## Mg₂Sc₂Ir₄B (I4/mmm), substitutional carbon on the boron site, 1 in 4
DFT (LDA) results
density of states within about 0.4 eV of the Fermi level: 0.297 states/eV per atom

## Ga2B5N6As (Cm)
DFT-PBEsol results
density of states within about 0.4 eV of the Fermi level: 0.025 states/eV per atom

## La₆P₅S (C2/m), substitutional hafnium on the lanthanum site (site 2 of 2), 1 in 18
DFT-r2SCAN results
remark: doubtful
density of states within about 0.4 eV of the Fermi level: 0.241 states/eV per atom

## NiAg₁₁Sn₄ (Pmm2), substitutional gold on the silver site (site 1 of 7), 1 in 22
rev-vdW-DF2 results
density of states within about 0.4 eV of the Fermi level: 0.327 states/eV per atom

## Sc₂C (discandium carbide) (P3̄m1), substitutional iron on the scandium site, 1 in 18
DFT-PBEsol results
density of states within about 0.4 eV of the Fermi level: 0.832 states/eV per atom
spin polarisation near the Fermi level: -10.40 %
net spin moment of the cell: 1.859 μB
largest spin moment on one atom: 1.717 μB

## Ba₂ZrFeO₆ (I4/mmm)
DFT-r2SCAN results
density of states within about 0.4 eV of the Fermi level: 0.164 states/eV per atom
spin polarisation near the Fermi level: 98.52 %
largest spin moment on one atom: 3.464 μB

## Ce₃AlC (R3̄m)
DFT-PBEsol results
density of states within about 0.4 eV of the Fermi level: 2.833 states/eV per atom
spin polarisation near the Fermi level: 24.99 %
largest spin moment on one atom: 0.314 μB

## Y₃Rh₂AgIn₃ (P6̄2m), substitutional lead on the indium site, 16.7% Pb
DFT-PBEsol results
density of states within about 0.4 eV of the Fermi level: 0.571 states/eV per atom

## Pd₅Se₈ (I4̄m2), neutral selenium vacancy (3-fold site), 26-atom cell
DFT (LDA) results
density of states within about 0.4 eV of the Fermi level: 0.471 states/eV per atom

## Y₅SnS₄ (I4/m)
DFT-HSE06 results
density of states within about 0.4 eV of the Fermi level: 0.340 states/eV per atom

## Pd₈PtTe₆ (Pm), middle pair
DFT-PBEsol results
density of states within about 0.4 eV of the Fermi level: 0.525 states/eV per atom
interaction energy of the pair (negative for attraction): -0.002 eV

## L12 TiPd₃, substitutional cadmium on the palladium site, 1 in 24
HSEsol results
density of states within about 0.4 eV of the Fermi level: 0.759 states/eV per atom

## RuSn₂ (I4/mcm), substitutional bismuth on the ruthenium site, 12.5% Bi
rMS-RPBEl results
density of states within about 0.4 eV of the Fermi level: 0.517 states/eV per atom

## Ti₄AgC₃ (P6₃/mmc), substitutional copper on the silver site, 16.7% Cu
DFT-r2SCAN results
density of states within about 0.4 eV of the Fermi level: 0.434 states/eV per atom

## Mo₂Sb₃ (C2/m)
optB88-vdW results
remark: doubtful: the average over energy may be far from the value at the Fermi level itself, and can even change the other way
density of states within about 0.4 eV of the Fermi level: 0.494 states/eV per atom

## MgPt₂Ga (I4/mmm)
DFT-r2SCAN results
density of states within about 0.4 eV of the Fermi level: 0.234 states/eV per atom